Calculated properties

| Crystal | System | Method | Remark | Result |
|---|---|---|---|---|
| otherwise clean Si(001)-2×1, strained by +1.5% in its plane | reaction SiH2Cl* → SiHCl* + H* (decomposition of an adsorbed fragment; the group's H moves to a surface Si atom that is two bonds from its site) at the two atoms of one dimer (Si-SiH2Cl and Si-Cl), 2.44 nm² cell | transition-state theory on rev-vdW-DF2//r²SCAN+rVV10 | r2SCAN+rVV10 missed its lab check on barriers; a bare dimer is flat rather than buckled in some state; a spin crossing wasn't calculated; on this stretched face a flat dimer may be lower; the reference surface relaxed to a lower form | log10 of the rate constant in s⁻¹ at 400 °C 4.8; log10 of the rate constant in s⁻¹ at 600 °C 6.7; log10 of the rate constant in s⁻¹ at 800 °C 7.9; log10 of the rate constant in s⁻¹ at 1000 °C 8.7 |
| Cl-terminated Si$_{0.5}$Ge$_{0.5}$(100)-(2×1) surface with one Cl per dimer atom | etch step (*Si)GeCl3 + Cl(g) → *Si• + GeCl4(g) (Cl• breaking the last Ge-Si back bond, from the Ge side; once the site has reacted with 2 Cl2), initial first coordination shell of one Ge: Cl at 2.17, 2.17, 2.17 Å and Si at 2.52 Å, in-plane cell area 1.22 nm² | transition-state theory on HSE06-D3(BJ)//r²SCAN+rVV10 with a ωB97M-V cluster correction | r2SCAN+rVV10 missed its lab check on barriers; includes the strain of a crowded layer; one random arrangement of the alloy; semilocal DFT tends to lower or remove radicals' barriers | log10 of the rate coefficient in s⁻¹ for crossing the activation barrier from the adsorbed state, 25 °C 3.1; log10 of the rate coefficient in s⁻¹ for crossing the activation barrier from the adsorbed state, 250 °C 7.0 |
| amorphous SiO$_{2}$ surface with 4.1 OH groups per square nanometer | reaction O-H* + O-Pd(hfac)* → (O)2Pd* + Hhfac (later ligand exchange; following O-H* + Pd(hfac)2 → O-Pd(hfac)* + Hhfac; the grafted Pd is bonded to one O and one OH of the surface), A$_{cell}$ = 1.45 nm² | transition-state theory on HSE06-D3(BJ)//r²SCAN+rVV10 | r2SCAN+rVV10 missed its lab check on barriers; may be largely strain; one patch of a glass that a learned potential made; the products lie above the transition state | base-10 logarithm of the first-order rate constant in s⁻¹ from the initial state at 100 °C -5.8; base-10 logarithm of the first-order rate constant in s⁻¹ from the initial state at 200 °C -1.9; base-10 logarithm of the first-order rate constant in s⁻¹ from the initial state at 300 °C 0.7; base-10 logarithm of the first-order rate constant in s⁻¹ from the initial state at 400 °C 2.5 |
| β-Si3N4(0001) with 6.0 OH and 6.0 NH per nm² | etch step (*N)2(*NH)SiF + HF(g) + NH3(g) → (*N)2SiF2···*NH2 + NH3(g) (HF adding across the Si-N back bond (to *NH), with NH3 as the proton's relay), 1.50 nm² cell | transition-state theory on r²SCAN+rVV10 | this method missed its lab check on barriers; a lower path may exist; the surface is metastable, as it has a lower form | log10 of the rate coefficient in s⁻¹ for crossing the activation barrier from the adsorbed state, 25 °C -14.6; log10 of the rate coefficient in s⁻¹ for crossing the activation barrier from the adsorbed state, 250 °C -3.0; log10 of the rate coefficient in s⁻¹ for crossing the activation barrier from the adsorbed state, 600 °C 3.3 |
| AlN(10-10), with one NH2 on each top Al and one H on each top N | reaction N-H* + N-Ti(NH2)3* → (N)2Ti(NH2)2* + NH3 (condensation; following N-H* + TiCl4 → N-TiCl3* + HCl and then N-TiCl3* + NH3 → N-TiCl2(NH2)* + HCl and then N-TiCl2(NH2)* + NH3 → N-TiCl(NH2)2* + HCl and then N-TiCl(NH2)2* + NH3 → N-Ti(NH2)3* + HCl; the grafted Ti is bonded to one NH and one NH2 of the surface), 0.93 nm² cell | transition-state theory on r²SCAN+rVV10 | not checked against measurements; the products lie above the transition state | log₁₀(k/s⁻¹) for barrier crossing at 100 °C 7.8; log₁₀(k/s⁻¹) for barrier crossing at 200 °C 8.7; log₁₀(k/s⁻¹) for barrier crossing at 300 °C 9.2; log₁₀(k/s⁻¹) for barrier crossing at 400 °C 9.6 |
| c(4×4)β reconstruction of clean AlAs(001) | reaction AsH2C(CH3)3(g) → AsHC(CH3)3* + H* (dissociative adsorption) at the two atoms of one dimer (bare As and bare As), middle dimer in its block, cell area 1.28 nm² | transition-state theory on rev-vdW-DF2//r²SCAN+rVV10 | r2SCAN+rVV10 missed its lab check on barriers | lg(k/s⁻¹), adsorbed state → TS, at 400 °C 1.0; lg(k/s⁻¹), adsorbed state → TS, at 550 °C 3.2; lg(k/s⁻¹), adsorbed state → TS, at 700 °C 4.7 |
| Ge(110), with one H on each top Ge atom | etch step (*Ge)(*GeH)2Ge(NH2) + HCl(g) → (*Ge)(*GeH)GeCl(NH2) + *GeH2 (HCl breaking the Ge-Ge chain bond), 1.36 nm² cell | transition-state theory on RPBE//r²SCAN+rVV10 | r2SCAN+rVV10 missed its lab check on barriers; a higher saddle may lie on the way; a proton is already shared or passed in the adsorbed state | log₁₀[k(25 °C)/s⁻¹] for reaction from the adsorbed complex -19.2 |
| hydroxylated rutile-SnO$_{2}$(110) carrying 4.7 terminal OH nm⁻² and 4.7 bridging OH nm⁻² | reaction O-H* + WF6 → O-WF5* + HF (first ligand exchange), in-plane supercell area 1.29 nm² | transition-state theory on HSE06-D3(BJ)//r²SCAN+rVV10 | r2SCAN+rVV10 missed its lab check on barriers; sensitive to the slab's thickness; the products lie above the transition state | base-10 logarithm of the rate constant (s⁻¹) at 100 °C, with an intermediate as the initial state 4.2; base-10 logarithm of the rate constant (s⁻¹) at 200 °C, with an intermediate as the initial state 6.2; base-10 logarithm of the rate constant (s⁻¹) at 300 °C, with an intermediate as the initial state 7.5; base-10 logarithm of the rate constant (s⁻¹) at 400 °C, with an intermediate as the initial state 8.4 |
| bare monoclinic HfO2(-111) | reaction InMe2* → InMe* + Me* (further dissociation; following InMe3 → InMe2* + Me*; the grafted In is bonded to two O of the surface), 1.31 nm² cell | transition-state theory on HSE06-D3(BJ)//r²SCAN+rVV10 | not checked against measurements | log₁₀(k/s⁻¹) for barrier crossing at 100 °C -4.2; log₁₀(k/s⁻¹) for barrier crossing at 200 °C -0.9; log₁₀(k/s⁻¹) for barrier crossing at 300 °C 1.3; log₁₀(k/s⁻¹) for barrier crossing at 400 °C 2.9 |
| Al(111) surface, no adsorbates or surface termination groups | reaction F* + H* → HF (ligand's removal by adsorbed hydrogen; following HF → F* + H*), in-plane supercell area 1.10 nm² | transition-state theory on rev-vdW-DF2//r²SCAN+rVV10 | not checked against measurements | log10 of the rate constant in s⁻¹ at 100 °C -4.1; log10 of the rate constant in s⁻¹ at 200 °C -0.5; log10 of the rate constant in s⁻¹ at 300 °C 1.9; log10 of the rate constant in s⁻¹ at 400 °C 3.6 |
| amorphous InGaZnO$_{4}$ surface with 6.9 OH groups per square nanometer | reaction O-H* + InMe2(dmp) → O-InMe(dmp)* + CH4 (first ligand exchange; dmp = 3-dimethylaminopropyl), A$_{cell}$ = 1.16 nm² | transition-state theory on HSE06-D3(BJ)//r²SCAN+rVV10 | r2SCAN+rVV10 missed its lab check on barriers; one patch of a glass that a learned potential made | log10(k$_{f}$/s⁻¹) at 100 °C starting from the adsorbed pre-reaction complex 1.4; log10(k$_{f}$/s⁻¹) at 200 °C starting from the adsorbed pre-reaction complex 3.6; log10(k$_{f}$/s⁻¹) at 300 °C starting from the adsorbed pre-reaction complex 5.1; log10(k$_{f}$/s⁻¹) at 400 °C starting from the adsorbed pre-reaction complex 6.2 |
| bare α-Al2O3(0001) | reaction SiH3* → SiH2* + H* (further dissociation; following SiH3(NiPr2) → SiH3* + NiPr2*; the grafted Si is bonded to one O of the surface), 1.37 nm² cell | transition-state theory on HSE06-D3(BJ)//r²SCAN+rVV10 | not checked against measurements | log10 of the rate constant in s⁻¹ at 100 °C 8.1; log10 of the rate constant in s⁻¹ at 200 °C 8.9; log10 of the rate constant in s⁻¹ at 300 °C 9.5; log10 of the rate constant in s⁻¹ at 400 °C 9.8 |
| hydroxylated wurtzite ZnO(0001), with 5.6 bridging OH per nm² | reaction O-InMe(dmp)* + H2O → O-In(OH)(dmp)* + CH4 (co-reactant's ligand exchange; following O-H* + InMe2(dmp) → O-InMe(dmp)* + CH4; the grafted In is bonded to one O and one OH of the surface; dmp = 3-dimethylaminopropyl), 1.08 nm² cell | transition-state theory on ωB97M-V//r²SCAN+rVV10 | r2SCAN+rVV10 missed its lab check on barriers; a higher saddle may lie on the way; other bonds change too; the polar slab has an unscreened field; the reference surface relaxed to a lower form | lg(k/s⁻¹), adsorbed state → TS, at 400 °C 2.0 |
| GaN(10-10), with one NH2 on each top Ga and one H on each top N | etch step *Ga + *NH + HF(g) + H2O(g) → *Ga-F + *NH-H + H2O(g) (HF splitting its H-F bond over Ga and NH, with H2O as the proton's relay), 0.99 nm² cell | transition-state theory on RPBE//r²SCAN+rVV10 | not checked against measurements; a lower path may exist; the products lie above the transition state | log₁₀[k(25 °C)/s⁻¹] for reaction from the adsorbed complex -32.8; log₁₀[k(250 °C)/s⁻¹] for reaction from the adsorbed complex -13.0; log₁₀[k(600 °C)/s⁻¹] for reaction from the adsorbed complex -2.4 |
| otherwise adsorbate-free InAs(110) surface | reaction H* + H* → H2(g) (recombinative desorption) at two bonded surface atoms (In-H and As-H), in-plane supercell area 1.57 nm² | transition-state theory on HSE06-D3(BJ)//r²SCAN+rVV10 | r2SCAN+rVV10 missed its lab check on barriers | log10 of the rate constant in s⁻¹ at 400 °C 2.8; log10 of the rate constant in s⁻¹ at 550 °C 4.7; log10 of the rate constant in s⁻¹ at 700 °C 6.0 |
| amorphous Si$_{2}$N$_{2}$O terminated with 1.7 NH$_{2}$, 3.4 OH and 3.4 NH groups per nm² | etch step (*NH)(*O)SiF2 + HCl(g) → (*O)SiClF2···*NH2 (HCl adding across the Si-N back bond; once the site has reacted with 1 HF), reaction at the Si initially bound to F, F, O and N at 1.58, 1.60, 1.62 and 1.68 Å, respectively, 1.18 nm² slab cell | transition-state theory on r²SCAN+rVV10 | this method missed its lab check on barriers; a higher saddle may lie on the way; a proton is already shared or passed in the adsorbed state; its edge-sharing tetrahedra may be unusually reactive; one patch of a glass that a learned potential made; one site of one small amorphous model; other bonds change too; the saddle covers only a later part of the step; the surface is metastable, as it has a lower form | log₁₀[k(25 °C)/s⁻¹] for reaction from the adsorbed complex -1.7; log₁₀[k(250 °C)/s⁻¹] for reaction from the adsorbed complex 4.4; log₁₀[k(600 °C)/s⁻¹] for reaction from the adsorbed complex 7.7 |
| bare anatase TiO$_{2}$ (101) slab | reaction SiCl3* → SiCl2* + Cl* (further dissociation; following Si2Cl6 → SiCl3* + SiCl3*; the grafted Si is bonded to one O of the surface; SiCl3 = trichlorosilyl), in-plane supercell area 1.16 nm² | transition-state theory on RPBE//r²SCAN+rVV10 | not checked against measurements; other bonds change too | log10 k$_{IS}$→TS (k in s⁻¹, IS = start of the path) at 100 °C -12.4; log10 k$_{IS}$→TS (k in s⁻¹, IS = start of the path) at 200 °C -7.2; log10 k$_{IS}$→TS (k in s⁻¹, IS = start of the path) at 300 °C -3.9; log10 k$_{IS}$→TS (k in s⁻¹, IS = start of the path) at 400 °C -1.5 |
| adsorbate-free monoclinic WO$_{3}$(001) | reaction H2S → SH* + H* (dissociative adsorption), in-plane supercell area 1.08 nm² | transition-state theory on HSE06-D3(BJ)//r²SCAN+rVV10 | r2SCAN+rVV10 missed its lab check on barriers | lg(k/s⁻¹), adsorbed state → TS, at 400 °C 4.2 |